clean W(110), tris(methylcyclopentadienyl)yttrium adsorbed on a full inhibitor layer of aniline (bound by aniline → C6H6N* + ½ H2; 2.7 per nm²), 1.48 nm² periodic slab model by r2SCAN+rVV10 → shortest distance from the molecule's H to an inhibitor's H 2.01 Å, height of the precursor's Y above the undisturbed layer's top heavy atom 1.5 Å, net Bader charge of the adsorbed molecule 0.00 e